At the HSE06-D3(BJ)//r2SCAN+rVV10 with a ωB97M-V cluster correction level, the etch step (*NH)(*O)2SiF + HF(g) + H2O(g) → (*NH)(*O)SiF2 + *OH + H2O(g) (HF breaking the Si-O back bond, with H2O as the proton's relay; NH in place of one of the site's O neighbours) on α-cristobalite SiO2(101) with 4.9 single silanols per nm² (1.63 nm² cell) (remark: r2SCAN+rVV10 missed its lab check on barriers; a better way to the gas may need less) shows an overall E_a (max. rise from any state to a later one, incl. desorption) of 1.35 eV.